Computed values

We ran HSEsol on Cu2PbZrSe4 [Pm, monoclinic] and found that its theoretical energy gap is 0.5 eV.